Compound & Functional & Remark & Result \\
\hline
Si(111), with one F on each top Si atom & HSE06//r2SCAN+rVV10 & an idealized termination; a thin slab's edges, which may be those of its other face & VBM vs. vacuum -7.06 eV; energy of the bottom of the conduction band, with the vacuum level as zero -5.48 eV \\
free-standing monolayer GaTe & r2SCAN+rVV10+SOC & such values missed their lab check & valence band maximum vs. vacuum -5.41 eV \\
β-Si3N4(0001) with 6.0 NH2 and 6.0 NH per nm² & r2SCAN+rVV10 & a thin slab's edges, which may be those of its other face & VBM vs. vacuum -4.24 eV \\
Ge(100)-(2×1), with one H on each dimer atom & HSE06//r2SCAN+rVV10 & a thin slab's edges, which may be those of its other face & VBM vs. vacuum -5.08 eV; energy of the bottom of the conduction band, with the vacuum level as zero -3.38 eV \\
hydroxylated α-Al2O3(0001), with 5.1 terminal OH and 5.1 bridging OH per nm² & HSE06//r2SCAN+rVV10 & a thin slab's edges, which may be those of its other face & VBM vs. vacuum -8.34 eV; energy of the bottom of the conduction band, with the vacuum level as zero -1.59 eV \\
free-standing monolayer 2H-MoSe2 & dielectric-dependent range-separated hybrid r2SCAN & such values missed their lab check & valence band maximum vs. vacuum -5.99 eV \\
free-standing monolayer 2H-MoS2 & HSE06 & such values missed their lab check & valence band maximum vs. vacuum -6.38 eV \\
amorphous Si2N2O with 1.7 NH2, 3.4 OH and 3.4 NH per nm² & r2SCAN+rVV10 & one small patch, and a learned potential made the glass; the surface is metastable, as it has a lower form; a thin slab's edges, which may be those of its other face & VBM vs. vacuum -5.58 eV \\
Si0.5Ge0.5(100)-(2×1), with one H on each dimer atom & HSE06//r2SCAN+rVV10 & one random arrangement of the alloy; a thin slab's edges, which may be those of its other face & VBM vs. vacuum -5.22 eV; energy of the bottom of the conduction band, with the vacuum level as zero -3.40 eV \\
dried amorphous SiO2, with strained, exposed Si and 1.4 free OH per nm² & r2SCAN+rVV10 & one small patch, and a learned potential made the glass; the surface is metastable, as it has a lower form; a thin slab's edges, which may be those of its other face & VBM vs. vacuum -8.00 eV; energy of the bottom of the conduction band, with the vacuum level as zero -2.19 eV \\
GaN(10-10), with one OH on each top Ga and one H on each top N & HSE06//r2SCAN+rVV10 & a thin slab's edges, which may be those of its other face & VBM vs. vacuum -7.10 eV; energy of the bottom of the conduction band, with the vacuum level as zero -3.26 eV \\
bare GaAs(110) & HSE06+D3(BJ)//r2SCAN+rVV10 & a thin slab's edges, which may be those of its other face & valence band maximum relative to the vacuum level -5.33 eV; conduction band minimum relative to the vacuum level -4.00 eV \\
free-standing monolayer arsenene (buckled honeycomb) & rev-vdW-DF2 & such values missed their lab check & valence band maximum vs. vacuum -5.49 eV \\
amorphous HfO2 with 6.7 OH per nm² & HSE06//r2SCAN+rVV10 & one small patch, and a learned potential made the glass; a thin slab's edges, which may be those of its other face & VBM vs. vacuum -6.38 eV \\
free-standing monolayer InSe & r2SCAN+rVV10 & such values missed their lab check & valence band maximum vs. vacuum -6.27 eV \\
zinc-blende ZnS(110), with one H2S for each top Zn, a third of them split into SH and H & r2SCAN+rVV10 & the surface is metastable, as it has a lower form; a thin slab's edges, which may be those of its other face & VBM vs. vacuum -5.60 eV; energy of the bottom of the conduction band, with the vacuum level as zero -2.56 eV \\
fluorinated rutile GeO2(110), with 5.6 terminal F and 5.6 bridging F per nm² & r2SCAN+rVV10 & a thin slab's edges, which may be those of its other face & VBM vs. vacuum -9.73 eV; energy of the bottom of the conduction band, with the vacuum level as zero -6.95 eV \\
free-standing monolayer 1T-SnSe2 & r2SCAN+rVV10 & such values missed their lab check & valence band maximum vs. vacuum -6.34 eV \\
free-standing monolayer 1T-HfSe2 & r2SCAN+rVV10 & such values missed their lab check & valence band maximum vs. vacuum -5.90 eV \\
free-standing monolayer MoSi2N4 & r2SCAN+rVV10+SOC & such values missed their lab check & valence band maximum vs. vacuum -5.47 eV \\
monolayer WSe2 & r2SCAN+rVV10 & a thin slab's edges, which may be those of its other face & valence band maximum relative to the vacuum level -5.35 eV; conduction band minimum relative to the vacuum level -3.64 eV \\
free-standing monolayer 1T-SnS2 & HSE06 & such values missed their lab check & valence band maximum vs. vacuum -7.44 eV \\
AlN(0001), with OH on three in four of the top Al atoms and H2O on the rest & HSE06//r2SCAN+rVV10 & the slab has an unscreened polarization field; the surface is metastable, as it has a lower form; a thin slab's edges, which may be those of its other face & VBM vs. vacuum -7.54 eV \\
free-standing monolayer MoSSe (Janus 2H) & dielectric-dependent range-separated hybrid r2SCAN & such values missed their lab check & valence band maximum vs. vacuum -6.33 eV \\
free-standing monolayer WSSe (Janus 2H) & r2SCAN+rVV10+SOC & such values missed their lab check & valence band maximum vs. vacuum -5.43 eV \\
4H-SiC(0001), with one OH on each top Si atom & r2SCAN+rVV10 & an idealized termination; a thin slab's edges, which may be those of its other face & VBM vs. vacuum -5.78 eV; energy of the bottom of the conduction band, with the vacuum level as zero -2.99 eV \\
bare MgO(100) & HSE06+D3(BJ)//r2SCAN+rVV10 & a thin slab's edges, which may be those of its other face & valence band maximum relative to the vacuum level -6.11 eV; conduction band minimum relative to the vacuum level -1.22 eV \\
free-standing monolayer antimonene (buckled honeycomb) & r2SCAN+rVV10+SOC & such values missed their lab check & valence band maximum vs. vacuum -4.80 eV \\
free-standing monolayer BiOCl & r2SCAN+rVV10+SOC & such values missed their lab check & valence band maximum vs. vacuum -7.74 eV \\